Simulation summary

r2SCAN gives Na₂Te₅ (space group C2/m) (remark: without LO-TO splitting) an ω_max(Γ) of 172 cm^-1.